Calculated properties

Calculations on Ag5CuB10O18 (P21) with DFT-r2SCAN yield a D_calc of 4.87 g cm⁻³, an energy relative to competing phases of 36 meV per atom and a cohesive energy (E_coh) of 5.81 eV per atom.
Calculations on TlSc2S3 (P-3m1) with r²SCAN+rVV10 yield a D_calc of 5.01 g cm⁻³, a cohesive energy (E_coh) of 5.12 eV per atom and a N(EF) of 0.41 per eV per atom.
With r²SCAN+rVV10, we obtain for the (001) surface of CsRbGdLuO4 (P2/m) a specific surface energy of 0.61 J/m2.
Calculations on the (110) face of dinickel nitride (P4/mmm) (slab: large) with RPBE yield a DFT-RPBE H2O adsorption energy of -0.18 eV, a DFT-RPBE NH3 adsorption energy of -0.53 eV and a DFT-RPBE adsorption energy of H2O relative to that of NH3 of 0.35 eV.
Calculations on a neutral Pd vacancy in NaPd5 (P6/mmm) with r²SCAN with the RPA's correction yield a Pd vacancy formation energy with RPA correction of 1.02 eV.
Calculations on Gd2ZrO5 (Cmcm) with DFT-HSE06 yield a calculated direct gap Eg^dir of 5.59 eV.
Calculations on Sr2CaSiO5 (P4/ncc) with DFT-HSE06 yield a calculated band gap of 5.48 eV.
Calculations on B2 ScPd with DFT-r2SCAN yield a modulus of rigidity (G) of 40 GPa and a Young's modulus of elasticity of 109 GPa.
Calculations on InTe2 (P-3m1) with rev-vdW-DF2 yield a formation energy per atom of -0.15 eV per atom.
Calculations on interstitial He in ScOs4Si2 (P42/mnm) with DFT-r2SCAN (remark: in a cell of 28 atoms) yield a He–host binding energy for a single guest atom of -2.72 eV and a volume change on inserting one He atom of 4.8 Å^3.
Calculations on ScHfAu2 (Fm-3m) with DFT-r2SCAN yield a bulk modulus B of 137 GPa.
Calculations on the (230) face of CdBe3Se4 (Pmn2_1) with r²SCAN+rVV10 yield a specific surface energy of 0.54 J/m2.